Computed values

At the HSE06+D3 level, Ag1 Cu1 Ga1 In1 Te4 (space group I4̄, No. 82) shows a volume per atom of 29.1 A^3/atom.
According to r2SCAN, NiAlGe (space group F-43m) has a crystal density of 6.02 g cm⁻³, an energy relative to competing phases of 30 meV/atom, an energy of cohesion of 4.46 eV atom⁻¹ and a density of states at the Fermi level of 0.33 per eV per atom.
At the r2SCAN level, Au2 Mg1 Sc1 (space group Fm3̄m, No. 225) shows a crystal density of 10.49 g cm⁻³, an energy relative to competing phases of -19 meV/atom, an energy of cohesion of 3.91 eV atom⁻¹ and a density of states at the Fermi level of 0.47 per eV per atom.
According to r2SCAN, F6 Ge1 Hg1 (space group P1̄, No. 2) has an electronic part of the relative permittivity at the r²SCAN level of 2.72.
According to r2SCAN, Cs2TeO3 (space group P-3) has a calculated band gap of 3.92 eV.
At the strained cells' levels (r²SCAN, without spin-orbit coupling) level, Ge2 Pb1 Sn1 Te4 (space group R3m, No. 160) (temperature: 600, bands: hse06, carriers: holes, doping: 19) shows a deformation potential E_def of the valence band of 3.4 eV.
At the r2SCAN level, the (0001) facet of I2 La2 Tl1 (space group R3̄m, No. 166) shows a surface formation energy of 0.02 J/m2.
At the r2SCAN level, V4Mo3 (space group R-3) shows a shear modulus G of 61 GPa and a Young modulus of 168 GPa.
According to HSE06, As4 Cd2 Ge1 Si1 (space group I4̄, No. 82) has a calculated band gap of 1.01 eV.
According to r2SCAN, Na1 Si2 (space group P3̄m1, No. 164) has a volume per atom of 21.9 A^3/atom.
According to r²SCAN+U, Cu2 Gd2 La1 O10 Sr1 Ta1 (space group P1̄, No. 2) has a crystal density of 7.69 g cm⁻³ and an energy relative to competing phases of 19 meV/atom.
At the r²SCAN+U level, B7 I1 O13 V3 (space group F4̄3c, No. 219) shows a crystal density of 4.07 g cm⁻³ and an energy relative to competing phases of -15 meV/atom.
According to r²SCAN+rVV10, B3 Nb1 W5 (space group Ima2, No. 46) has a magnetic moment per atom of 0.00 μB/atom.
At the r2SCAN level, C2 Sc1 W1 (space group R3̄m, No. 166) shows a volume per atom of 11.1 A^3/atom.
At the HSE06, on the structure from r²SCAN level, O4 Sn1 Ti1 (space group Pbca, No. 61) shows an ε_∞ (HSE06) of 4.67.
At the r²SCAN+U level, Fe3 Na6 O16 P4 (space group P1̄, No. 2) shows a maximum local moment m_max of 3.52 μB and a min(E_non-FM) − E_FM of -3 meV per magnetic atom.
At the r²SCAN+rVV10 level, wurtzite BeO shows a ΔH_f of -3.02 eV atom⁻¹. As measured, BeO (P63mc) has a formation enthalpy of -145.7 kcal/mol (bromellite).
According to r2SCAN, Co1 Cu1 Hf2 Sn2 (space group I4̄2d, No. 122) has a magnetic moment per atom of 0.00 μB/atom.
At the optB88-vdW level, Al1 S3 Si1 (space group Cmc2₁, No. 36) shows a volume per atom of 19.6 A^3/atom.
At the r²SCAN+D4 level, At1 C1 Y1 (space group C2/m, No. 12) shows a volume per atom of 26.1 A^3/atom.
At the HSE06 level, Ga1 Li1 Mo2 O8 W1 (space group Cm, No. 8) shows a magnetic moment per atom of 0.00 μB/atom.
According to r²SCAN with spin-orbit coupling, YBiB15C11N15H26Te3 (space group P1) has a valence-band-edge spin splitting calculated with r²SCAN of 0.000 meV, a coefficient of the k-linear term in the valence-band-edge spin splitting calculated with r2SCAN of 0.04 eV Å, a r2SCAN Rashba fraction of the VBM spin texture of 0.00 %, a r2SCAN spin splitting at the conduction band minimum of 87 meV and a linear-in-k spin-splitting parameter of the conduction band edge from r²SCAN of 1.51 eV Å.
According to r2SCAN, Be2 F8 K3 Na1 (space group P3̄m1, No. 164) has a volume per atom of 13.7 A^3/atom.
According to r²SCAN+rVV10, As1 Ru1 Te1 (space group P2₁/c, No. 14) has a magnetic moment per atom of 0.00 μB/atom.
According to r2SCAN, C1 N4 Ta5 (space group P6̄m2, No. 187) has a calculated band gap of 0.00 eV.
At the r2SCAN level, Hf2 K2 N3 O2 Y1 (space group R3̄m, No. 166) shows a shear modulus G of 72 GPa and a Young modulus of 180 GPa.
At the r2SCAN level, the (013) facet of B1 Li3 O1 (space group Immm, No. 71) shows a vacuum work function of 1.31 eV.
According to PBEsol, Li1 Rh2 Th1 (space group P4/mmm, No. 123) has a shear modulus G of 56 GPa and a Young modulus of 146 GPa.
According to r²SCAN+rVV10, the (102) facet of Br1 H4 P1 (space group P4/nmm, No. 129) has a surface formation energy of 0.44 J/m2.
At the r2SCAN level, BaAl2Ge2 (space group I4/mmm) shows an incompressibility of 51 GPa.
According to r2SCAN, N2 Pt1 Ta1 (space group P6₃/mmc, No. 194) has a volume per atom of 12.7 A^3/atom.
At the r2SCAN level, the (0001) surface of TaAlB4 (space group P6/mmm) shows a surface formation energy of 1.32 J/m2.